First-principles data

Compound & Symmetry & System & Theory & Calculated bandgap [eV] \\
\hline
monoclinic InMgSiN3 & Cc, no. 9 & - & HSE06@PBE & 3.26 \\
VSnSe2S2 & P3m1 & 2 + 2 superlattice & LDA & 0.00 \\